Simulation summary

In the lab, S1 Zn1 (phase not stated) shows a band gap of 3.54 eV (300 K, direct). HISS predicts that S1 Zn1 (#156) has a theoretical largest spacing between adjacent energy levels near the Fermi level of 3.986 eV and a theoretical E_gap (HOMO-LUMO) of 3.986 eV.
r2SCAN gives B4 Hf3 Nb3 (#38) a near-Fermi-level density of states (DOS, window half-width ≈ 0.4 eV) of 0.590 states/eV per atom and an enthalpy of mixing ΔH_mix from the P4/mbm end members Nb3B2 and Hf3B2 of -10.26 meV per atom.
PBEsol predicts that a neutral Ni vacancy (site 1 of 3) in CoNi3Cu2Al6 (Amm2) (24-atom cell, from the pure elements) has a formation enthalpy of 1.32 eV.
TM predicts that In substituting for Al (site 2 of 3) in Al5 Mo1 (#182) (1 in every 30 substituted) (remark: doubtful: it includes the strain energy of another functional's geometry) has a substitutional energy of 1.02 eV.